First-principles data

tetragonal Hf<sub>2</sub>Pt<sub>2</sub>InBi (I-42d), neutral Hf vacancy, 24-atom cell, from the pure elements by SevenNet-l3i5+D3(BJ) (machine-learned potential) => defect formation energy 2.81 eV
delta-chromium metal, substitutional Sb (14-fold site), 1 in 32 by DFT (r2SCAN) => substitution energy 1.45 eV